With PW91, we obtain for the (112̄0) GaVC₂ surface in P6₃mc (8.3-Å-thick slab) (remark: doubtful: it includes the strain energy of another functional's geometry) a specific surface energy of 1.82 J m-2.

Calculations on TiPdSi<sub>2</sub> in Pmn2<sub>1</sub> with DFT-PBEsol yield an average volume per atom of 14.1 Å³/atom.

With DFT-PBE, we obtain for the (100) surface of Au3In in Pmmn (7.1 Å film) (remark: doubtful: it includes the strain energy of another functional's geometry) a specific surface energy of 0.42 J m-2.

Calculations on a substitutional vanadium impurity at the Zr site (site 2 of 2) in ordered Hf<sub>0.25</sub>Zr<sub>0.75</sub>O<sub>2</sub> in Pmm2 (1 in every 6 substituted) with PBE0 (remark: doubtful) yield a theoretical widest band gap in the vicinity of the Fermi level of 3.639 eV.

With DFT-r2SCAN, we obtain for Na<sub>3</sub>BSe<sub>3</sub> in C2/c a m<sub>h</sub>* (harmonic average over directions) of 1.502 mₑ.

Calculations on a nanosheet of CdI2-type hafnium disulphide (2-layer slab) with SevenNet-l3i5+D3(BJ) (machine-learned potential) yield a cleaving energy of 0.40 J m-2.

With DFT-r2SCAN, we obtain for stannite Cu2CdSnSe4 in I-42m a length of lattice vector a of 5.859 Å and a lattice constant c of 11.46 Å. In experiments on it, a = 5.832 Å (tetragonal).

Calculations on a nanosheet of rhombohedral antimony(III) selenide in R-3m (1L) with PBE+D3(BJ) yield an electron affinity (EA) of 4.79 eV. As measured, Sb2Se3 (Pnma) has an electron affinity of 4.15 eV.